Simulation summary

1. orthorhombic TiSi (titanium monosilicide) (Pnma), (101) cleavage, FeB-type structure, axes b < c < a, cut between atomic planes 0.38 Å apart, with Ti outermost on both sides: RPBE on rescaled r2SCAN geometries (remark: not checked against measurements) relaxed cleavage energy (sum over both faces, 1×1 cell) 3.97 J/m^2, ideal work of separation W_sep to create two unrelaxed surfaces 4.64 J/m^2, critical stress σc for rigid cleavage, estimated at the r²SCAN peak-stress opening 28.3 GPa
2. cubic Rh (rhodium metal) (Fm-3m), (211) cleavage, cut between atomic planes 0.78 Å apart: RPBE on rescaled r2SCAN geometries (remark: not checked against measurements; may be of another magnetic state) relaxed cleavage energy (sum over both faces, 1×1 cell) 4.23 J/m^2, ideal work of separation W_sep to create two unrelaxed surfaces 4.37 J/m^2, critical stress σc for rigid cleavage, estimated at the r²SCAN peak-stress opening 28.7 GPa
3. cubic Cu (copper) (Fm-3m), (100) cleavage through a layer of substitutional Rh on Cu sites, 3.92 Rh per nm² or 1 per 4 primitive cells of the plane, neutral cell, cut between atomic planes 1.79 Å apart: RPBE on rescaled r2SCAN geometries (remark: not checked against measurements) relaxed cleavage energy (sum over both faces) 2.74 J/m^2
4. cubic intermetallic Pt3Ti (Pm-3m), (100) cleavage, L12 structure, cut between atomic planes 1.96 Å apart, with Pt and Ti outermost on one side and Pt on the other: PBEsol on rescaled r2SCAN geometries (remark: not checked against measurements) relaxed cleavage energy (sum over both faces, 1×1 cell) 4.98 J/m^2, ideal work of separation W_sep to create two unrelaxed surfaces 5.24 J/m^2, critical stress σc for rigid cleavage, estimated at the r²SCAN peak-stress opening 36.8 GPa
5. SiO2 (P42/mnm), cleavage on the (001) plane, rutile-type structure, with a stepped cut in a cell of 5.92 × 5.92 Å: PBEsol on rescaled r2SCAN geometries (remark: not checked against measurements; may depend on the slab's thickness) relaxed work of separation W_sep for the lowest-energy structure found with r2SCAN (both surfaces combined) 4.31 J/m^2
6. TaN (P-62m), cleavage on the (0001) plane, ε-phase structure, a cut that shares one atomic plane's atoms between the two sides, with N outermost on one side and Ta and N on the other: r2SCAN meta-GGA (remark: not checked against measurements; r2SCAN probably overstates the clean faces' magnetism) relaxed cleavage energy (sum over both faces, 1×1 cell) 6.69 J/m^2
7. HfC (Fm-3m), cleavage on the (111) plane, with a stepped cut in a cell of 6.56 × 6.56 Å at 60°: r2SCAN meta-GGA (remark: not checked against measurements; r2SCAN probably overstates the clean faces' magnetism; may depend on the slab's thickness) relaxed work of separation W_sep for the lowest-energy structure found with r2SCAN (both surfaces combined) 6.70 J/m^2
8. orthorhombic Mo2C (dimolybdenum carbide) (Pbcn), (010) cleavage, ζ-Fe2N-type structure, axes a < c < b, cut between atomic planes 1.54 Å apart, with Mo and C outermost on both sides: r2SCAN meta-GGA (remark: not checked against measurements; r2SCAN probably overstates the clean faces' magnetism) relaxed cleavage energy (sum over both faces, 1×1 cell) 6.19 J/m^2, ideal work of separation W_sep to create two unrelaxed surfaces 7.33 J/m^2, ideal cleavage strength (rigid separation) 47.6 GPa, opening displacement at peak traction 0.6 Å, rigid decohesion energy per bond crossing the cleavage plane 2.81 eV
9. tetragonal VAl3 (vanadium trialuminide) (I4/mmm), (101) cleavage, D022 structure, with a stepped cut in a cell of 4.89 × 7.21 Å at 74°: RPBE on rescaled r2SCAN geometries (remark: not checked against measurements; may be of another magnetic state) relaxed work of separation W_sep for the lowest-energy structure found with r2SCAN (both surfaces combined) 3.32 J/m^2
10. cubic AlSb (aluminum antimonide) (F-43m), (110) cleavage, cut between atomic planes 2.18 Å apart, with Al and Sb outermost on both sides: PBEsol on rescaled r2SCAN geometries (remark: not checked against measurements) relaxed cleavage energy (sum over both faces, 1×1 cell) 1.267 J/m^2, ideal work of separation W_sep to create two unrelaxed surfaces 2.09 J/m^2, critical stress σc for rigid cleavage, estimated at the r²SCAN peak-stress opening 12.6 GPa